Calculated properties

C15 LaNi2 [Fd-3m, #227] by AM05+SOC -> density of electronic states g(E) within roughly 0.2 eV on either side of the Fermi level 0.591 states/eV per atom
cubic Hf3N4 [I-43d, #220], +3% axial strain along [110] at fixed cross-section by HISS -> computed E_gap 2.4 eV; vs experiment: unstrained Hf3N4 (cubic Th3P4 type, I-43d): band gap = 1.8 eV (nearly direct; spectroscopy combined with theory, soft X-ray spectroscopy)
RbCs2OCl [P4/mbm, #127] by MACE-MPA-0+D3(BJ) (machine-learned potential) -> single-crystal elastic constant C44 9.08 GPa, highest Γ-point phonon frequency of the simulation cell 247.1 cm⁻¹, VRH Poisson's ratio 0.308, aggregate compressional wave velocity VP 2.788 km/s, polycrystalline shear wave velocity 1.469 km/s, Debye temperature from elastic constants 149.9 K
AgAlSiTe4 [I-4, #82] by DFT (r2SCAN) (remark: doubtful) -> direction-averaged hole mass mh (harmonic mean) 0.342 m₀
BaTlO6I [P312] by SevenNet-0+D3(BJ) (machine-learned potential) -> formation energy per atom -1.3 eV atom⁻¹
SnCl3Br [Pmn21, #31], 1.5 GPa by PET-OMat-S+D3(BJ) (machine-learned potential) (remark: without LO-TO splitting) -> highest optical phonon frequency at Γ 374 cm⁻¹
Ta2O5 [Pmmn, #59], biaxially strained by +3% in the (001) plane by DFT-PBEsol -> highest Γ-point phonon frequency of the simulation cell 871.5 cm⁻¹, strain-induced change in total energy 39.79 meV atom⁻¹, average in-plane stress (tensile positive) 14.64 GPa
Hg2Cd3S4Se [R3m, #160], at the lattice parameters of Hg2Zn3S4Se by DFT-PBEsol -> computed E_gap 0.0 eV
RuCoAl [Cmcm], -0.8% biaxial strain in the (001) plane by hybrid DFT (HSE06) -> density of electronic states g(E) within roughly 0.2 eV on either side of the Fermi level 0.299 states/eV per atom, spin polarization near EF -15.57 %, largest local magnetic moment (spin contribution) 2.285 μB, strain-induced change in total energy 2.093 meV atom⁻¹, average in-plane stress (tensile positive) -3.168 GPa
Ti2NbMoN4 [P-6m2, #187] by DFT (r2SCAN) -> a-axis lattice constant 2.902 angstrom, unit-cell edge length c 11.06 angstrom, crystal density 7.013 g cm⁻³, average nearest-neighbor distance 2.161 angstrom
CsBH4 [F-43m, #216] by DFT (LDA) -> computed direct band gap 5.092 eV
YAlF6 [Fm-3m] by DFT-PBEsol -> K0 98 GPa
BaPdO3 [Pm-3m, #221] by PBEsol+DMFT -> maximum long-time d-shell magnetic moment in the paramagnetic phase 0.040 μB, largest unscreened (instantaneous) d-shell local moment 1.122 μB, m*/m_band 1.084
Mn2InB2 [Cmmm] by DFT (LDA) -> volume 10 Å3/atom
Sr2Ga2Al2TeS7 [Cm, #8], -1.2% [100] uniaxial strain by DFT (r2SCAN) -> strain averaged over the two transverse directions 0.252 %
RbLiMoO4 [I-4, #82] by AM05 -> single-crystal elastic constant C33 23.34 GPa, single-crystal elastic constant C44 7.73 GPa, VRH Poisson's ratio 0.277, aggregate compressional wave velocity VP 3.307 km/s, polycrystalline shear wave velocity 1.838 km/s, Debye temperature from elastic constants 229.0 K